crystal	space group	case	theory	remark	result
amorphous indium-gallium oxide (1:1 In:Ga)	-	O atom (bonded to 1 In and 2 Ga; 3.18 Å from the defect) at an O vacancy holding one H (charge -1; as H on metal; the missing O was bonded to 1 In and 2 Ga; nearest metals Ga at 1.9 Å, Ga at 2.1 Å, In at 2.2 Å, In at 3.5 Å and Ga at 3.7 Å)	r2SCAN	not checked against measurements; a learned potential made the glass; metals trap two of the electrons, and in HSE06 such forms are almost never as stable as charge +1; without the cell's charged background, about 0.2 eV higher per unit of positive charge; with the core hole its sign may differ	O 1s BE shift (initial state only) vs. mean O BE of the defect-free film -0.19 eV; change in the atom's initial-state O 1s binding energy on introducing the defect -0.33 eV
α-cristobalite SiO2(101) with single silanols (one OH per surface Si) at 4.9 per nm²	-	reaction O-Hf(NEt2)3* + H2O + H2O → O-Hf(NEt2)2(OH)* + HNEt2 + H2O (co-reactant's ligand exchange; following O-H* + Hf(NEt2)4 → O-Hf(NEt2)3* + HNEt2; the grafted Hf is bonded to one O and one OH of the surface), lateral cell area of 1.63 nm²	r²SCAN+rVV10	this method missed its lab check on barriers; a barrierless path may exist; a higher saddle may lie on the way; a lower path may exist	activation barrier relative to the adsorbed state 0.42 eV; TS energy vs. separated reactants -0.74 eV
amorphous Si3N4 with 4.3 NH2 and 4.3 NH per nm²	-	reaction N-H* + Ru(tmm)(CO)3 → N-Ru(CO)3(tmm·H)* (Ru(tmm)(CO)3 = tricarbonyl(trimethylenemethane)ruthenium) at a full inhibitor layer of 2,2,6,6-tetramethyl-3,5-heptanedione (enol) (bound by Hthd + NH2* → C11H19O2* + NH3; 1.7 per nm²), less one molecule per cell,, 1.16 nm² cell, gas at 10 Pa	transition-state theory on optB88-vdW//r²SCAN+rVV10	not checked against measurements; from a constrained structure, not a true saddle; its edge-sharing tetrahedra may be unusually reactive; one patch of a glass that a learned potential made; the product can fall back, so it assumes a further step that takes 1 s; the reference layer relaxed to a lower form; the slab has a lower form; the true top may be higher; with estimated vibrations	log10 of the net rate per site in s⁻¹ at 150 °C, ignoring competing reactions -9.4; log10 of the net rate per site in s⁻¹ at 250 °C, ignoring competing reactions -10.2; log10 of the net rate per site in s⁻¹ at 350 °C, ignoring competing reactions -10.7
clean (0001) facet of α-Al2O3	-	ligand transfer O* + BBr3 → O-BBr2* + Br*, which hands Br to a top Al atom (originally bonded to 3 O), A = 1.37 nm² per surface cell	r²SCAN+rVV10	not checked against measurements	reactant adsorption energy before reaction (negative means binding) -2.45 eV; E(product) − E(separated reactants) -3.32 eV
amorphous gallium-zinc oxide (5:1 Ga:Zn)	-	O atom (neighbours Ga at 1.85 Å (which has 5 O), Ga at 1.87 Å (2 O), Ga at 1.96 Å (6 O); 2.94 Å from the defect) at an O vacancy holding one H (charge 0; as H on metal; the missing O was bonded to 3 Ga; nearest metals Ga at 1.6 Å, Ga at 1.8 Å, Ga at 2.3 Å, Ga at 3.4 Å and Ga at 3.5 Å)	HSE06 on r²SCAN geometries	a learned potential made the glass; this form is never the stable one in HSE06	atomic s spin population ρs in the PAW sphere 0.006 electrons; np↑ − np↓ within the atomic PAW sphere 0.043 electrons
[Ta(NO3)(OH)4(H2O)] (solvent: water)	-	distorted octahedral, singlet, ligand bound by 1 O; ligand, in any protonation state: nitrate	B3LYP-D4/C-PCM with no outer waters	-	bond distance R(Ta–O) to the ligand 2.285 Å; shortest Ta–OH bond length 1.911 Å; longest Ta–O(hydroxo) distance 1.918 Å; d(Ta–OH2) 2.259 Å
a 4-layer stack of H-MoTe2 in AbA BcB CaC AbA stacking	-	sites lettered from the bottom, anions in capitals	HSE06 on r²SCAN+rVV10 geometries	not checked against measurements	share of the CBM partial charge density in layer 1 from the bottom 30 %; share of the CBM partial charge density in layer 2 from the bottom 43 %; share of the CBM partial charge density in layer 3 from the bottom 22 %; share of the CBM partial charge density in layer 4 from the bottom 5 %
an isolated pair of neutral Rb and Sr atoms	-	lowest electronic state found, relative to the separate atoms	scalar-relativistic Hartree-Fock	not checked against measurements	V(r = 0.3 Å) 8927.7 eV; V(r = 0.35 Å) 5998.6 eV; V(r = 0.4 Å) 4171.2 eV; V(r = 0.45 Å) 3032.8 eV; V(r = 0.5 Å) 2244.9 eV; V(r = 0.6 Å) 1208.2 eV
amorphous In-Ga-Zn oxide (In:Ga:Zn = 5:1:3)	-	In atom (bonded to 5 O; 3.65 Å from the defect) at an O vacancy (charge 0; the missing O was bonded to 3 In and 1 Zn; nearest metals Zn at 1.6 Å, In at 2.0 Å, In at 2.2 Å, In at 2.4 Å and In at 3.6 Å)	LAK on r²SCAN geometries	such values missed their lab check, which had only other elements; a learned potential made the glass; it may ionize in a larger cell	¹¹⁵In NMR quadrupolar coupling parameter C_Q -348 MHz
the aqueous equilibrium [Cu(C6H5O7)(H2O)3]⁻ ⇌ [Cu(C6H5O7)(OH)(H2O)]²⁻ + H2O + H⁺	-	ligand, in any protonation state: citrate	r²SCAN-D4/SMD//B3LYP-D4 with 12 explicit outer waters	the same calculation in ωB97M-V/SMD missed its lab check; the method's mean absolute error on like measurements is 2.6 log units	negative base-10 logarithm of the acid dissociation constant at 25 °C 8.4
amorphous indium gallium zinc oxide with an atomic ratio of In:Ga:Zn = 3:1:1	-	In atom (bonded to 5 O; to 6 O without the defect; 3.02 Å from the defect) at interstitial H (charge -1; as H on metal; nearest metals In at 1.8 Å, In at 2.2 Å, Ga at 2.9 Å, In at 3.0 Å and Zn at 3.7 Å)	LAK on r²SCAN geometries	such values missed their lab check, which had only other elements; a learned potential made the glass; usually not the lowest form at this charge; includes a lasting rearrangement of the glass	¹¹⁵In NMR quadrupolar coupling parameter C_Q 210 MHz
one copper atom on a free-standing, defect-free graphene sheet	-	-	HSE06+rVV10 on r²SCAN+rVV10 geometries	the same calculation in r2SCAN+rVV10 missed its lab check	maximum binding energy over all sites, relative to the free atom (positive = bound) 0.25 eV; ETS (through-sheet penetration, free atom = 0) 9.22 eV
a shorted capacitor of polar (Pca21) Hf0.5Zr0.5O2 (001) between Si-ended CoSi2(001) electrodes	-	8 cation planes thick, ordered alloy, fluorite-type CoSi2 strained to fit the film, abrupt single-domain model, polarization counted from cubic fluorite, with 1 O removed for each outermost cation at its top interface, at the top electrode	PBEsol on r²SCAN+rVV10 geometries	the same calculation in r2SCAN+rVV10 missed its lab check; the electrode is strained by up to 5.1%; includes any change in the interface's bonding	n-type SBH difference between polarization states (away from minus toward the electrode) 0.92 eV
Si	No. 227	tellurium on a silicon site at a coherent twin boundary (CTB) on (111), charge q = 0, vs. the same site in the bulk crystal	HSE06 on r²SCAN geometries (VASP)	not checked against measurements	E_seg (hexagonal stacking, 1.2 Å from the fault midplane) 0.011 eV; E_seg (cubic stacking, 2.0 Å from the fault midplane) -0.142 eV
reaction of SiHF(SiH3)2 with H2O in water to give HF and SiH(OH)(SiH3)2	-	non-ionized species at 1 mol·L⁻¹ in pure water, solvent not modeled explicitly	PBE0-D3(BJ)/SMD//B3LYP-D4	checked against only a few measurements; the continuum hydrates HF too weakly	reaction free energy at 25 °C 29.0 kJ/mol
clean (110) facet of Mo	-	MoO2Cl2 adsorbed on a full inhibitor layer of ethanol (bound by EtOH → C2H5O* + ½ H2; 5.9 per nm²), slab cell with a surface area of 1.54 nm²	transition-state theory on rev-vdW-DF2//r²SCAN+rVV10	not checked against measurements; it binds more strongly between the inhibitors; the adsorbed precursor is ionized, so this holds only at about one per cell; with estimated vibrations	activation energy of non-dissociative desorption at 400 °C (Arrhenius) 0.90 eV; log10 of the first-order rate constant for molecular desorption in s⁻¹ at 250 °C 7.8; log10 of the first-order rate constant for molecular desorption in s⁻¹ at 400 °C 9.7; log10 of the first-order rate constant for molecular desorption in s⁻¹ at 550 °C 10.9
single H substituting for one O in amorphous In–Zn oxide of composition In:Zn = 2:1	-	EF at the CBM, chemical potentials referenced to ½O2 and ½H2	HISS	a learned potential made the glass; not checked against measurements	standard deviation of the formation energy over sites, charge state +1 0.28 eV
R3m-phase InGaZnO4 doped on the Zn site at Be/(Be + Zn) = 11.1 at.% (1.4×10²¹ Be atoms/cm³)	-	Ga/Zn layer-ordered crystal, periodic neutral dopants, pristine r2SCAN cell, no SOC	LAK on r²SCAN geometries	not checked against measurements	cell volume times rms matrix element of the dopant potential between conduction states separated by 0.73 Å⁻¹ and lying 1.51 eV from the band edge 20 eV Å³
isolated Mo adatom on Cu(111) whose top layer contains Zn at a fraction of 1/4	-	-	transition-state theory on PBEsol with r²SCAN+rVV10's prefactor	not checked against measurements; the added element's arrangement is assumed	jump rate per path along the easiest diffusion direction at 25 °C 1.5e+08 s⁻¹; jump rate per path along the easiest diffusion direction at 100 °C 9.5e+08 s⁻¹; jump rate per path along the easiest diffusion direction at 250 °C 7.6e+09 s⁻¹; jump rate per path along the easiest diffusion direction at 400 °C 2.4e+10 s⁻¹
gas-phase dissociative electron attachment e⁻ + Rh(OMe) → Rh + OCH3⁻	-	-	r²SCAN-D4//ωB97X-D3(BJ)	not checked against measurements; a ground state's spin is unsure; an atom's spin-orbit lowering may be too small	0 K thermochemical threshold energy 1.13 eV
vapor-phase oxidative addition (OA) step RhCl(PF3) + CH3CH2I → Rh(C2H5)ClI(PF3)	-	-	PW6B95-D3(BJ)//ωB97X-D3(BJ)	the same calculation in ωB97M-V missed its lab check on activation energies; backside and radical paths weren't searched	enthalpy of activation at 298 K (singlet pathway, from separated reactants) -56.4 kJ/mol
amorphous indium gallium zinc oxide with an atomic ratio of In:Ga:Zn = 3:1:2	-	O atom (bonded to 2 In and 1 Ga; 1.80 Å from the defect) at interstitial H (charge +1; as a hydroxyl; nearest metals Zn at 2.4 Å, In at 2.5 Å, In at 2.7 Å, Ga at 3.0 Å and In at 3.0 Å)	HSE06 on r²SCAN geometries	such values missed their lab check; a learned potential made the glass	¹⁷O C_Q 4.20 MHz
hexagonal La2O3	P-3m1	vacancy of La next to a vacancy of O, in its lowest form at each charge	r2SCAN	the pair may not be bound; its two charges lie on unlike sites or axes; one charge would lose its carrier to a band; not checked against measurements	(2-/3-) defect level above the top of the valence band 4.36 eV; pressure coefficient of ε(-2/-3) − EV 50 meV/GPa; pressure coefficient of the energy separation from the (-2/-3) level up to the CBM -48 meV/GPa
gas-phase reaction Ru(Me-amd)2(CO)2 → RuH(Me-amd)(CO)2 + CH3NC(CH3)NCH2	-	Me-amd: N,N'-dimethylacetamidinate	optB88-vdW//PBE0-D3(BJ)	the same calculation in ωB97M-V missed its lab check on main-group barriers; the saddle lies below the separated products; a bond opens before this saddle, over an unknown barrier	ΔH‡ at 298 K for one step 111.7 kJ/mol
gas-phase reaction Si(NH2)4 → Si(NH2)3 + NH2	-	-	CCSD(T)//PBE0-D3(BJ)	not checked against measurements	bond dissociation enthalpy (BDE) at 298 K 476.3 kJ/mol
P42/nmc tetragonal Hf0.5Zr0.5O2, Lu on 6.25% of cation sites, compensating O vacancies on 1.56% of O sites	-	0% biaxial strain relative to the polar phase's (001) plane, lowest-energy orientation for this phase, one Hf15Zr15Lu2O63 SQS cell	LDA	not checked against measurements	average high-frequency dielectric constant ε∞ 5.30
defect complex of an oxygen vacancy and an added selenium atom near the a-SiO2/a-InGaZnO4 heterointerface (model 2)	-	1.2 Å into the a-InGaZnO4 from interface 1	HSE06	one site in one model; the defect moves or rebonds away from this site; a nearby site is lower; a lower structure may be missing; not checked against measurements	energy required to remove the Se atom to a free atom, with the Fermi level at the CBM of amorphous InGaZnO4 3.20 eV
Pca2_1 Hf0.5Zr0.5O2 (001) slab in vacuum (6 cation layers)	-	polar axis c, Hf and Zr in alternate planes, with 2 × (OH⁻ added on the positive face and H⁺ added on the negative face) per 26 Å² cell, faces named by its polarization as cut	r²SCAN+rVV10	not checked against measurements; the film left that phase as it relaxed, and what it became depends on the search	avg. O bond length (O CN = 2, negative polar face) 1.99 Å; average net Bader charge of O with 2 cation neighbors at the P− surface -1.24 e; avg. O bond length (O CN = 3, negative polar face) 2.12 Å; average net Bader charge of O with 3 cation neighbors at the P− surface -1.32 e; mean distance from OH to its 2 neighboring cations at the surface with negative polarization charge 2.17 Å; average Bader charge of OH coordinated to 2 cations on the negatively polarized surface -0.68 e
amorphous Ta2O5	-	reaction Ta-O + H2 → Ta-H + H-O of one molecule with one Ta-O bond, at one 2.02 Å bond picked as typical, with the attacked Ta bonded to 6 O, and the leaving O to 2 Ta at an angle of 167° to the bond	r²SCAN+rVV10	this method missed its lab check on reaction energies; a learned potential made the glass; other bonds change too; the search is unsure in glasses with a metal; reducing the cations instead may be far more favourable; the attacked bond doesn't fully break	Gibbs energy of reaction ΔrG (25 °C, all partial pressures 1 bar) 1.77 eV; Gibbs energy of reaction ΔrG (400 °C, all partial pressures 1 bar) 2.27 eV; Gibbs energy of reaction ΔrG (900 °C, all partial pressures 1 bar) 2.94 eV
beta-Ga2O3	No. 12	missing Ga atom, charge +1, spin 1, on the Ga site with 4 O at a mean 1.84 Å, about C1 symmetry, nucleus: Ga with 6 O at 1.91 to 2.17 Å, 4.48 Å from the atom with the most spin	PBEsol on HSE06 geometries	a lower, rearranged state exists; the state is in doubt	⁶⁹Ga quadrupole coupling constant 22.7 MHz; Voronoi atomic spin population ρ 0.000 electrons
Y2B3C2	No. 65	after r2SCAN structural relaxation, unit cell with a < c < b	HSE06	-	ballistic conductance per unit area across the (111) plane 0.482 ×10¹⁵ S/m²
AlN(10-10), with one F on each top Al and one H on each top N, after adsorbing 4.3 HF per nm²	-	A = 0.93 nm² per surface cell	r²SCAN+rVV10	a rebuilt layer, which a real surface needn't reach	q_H from Bader charge analysis, averaged over added H with 1 N in the first coordination shell 0.42 e; average H–N distance for added H with 1 bonded N neighbours 1.022 Å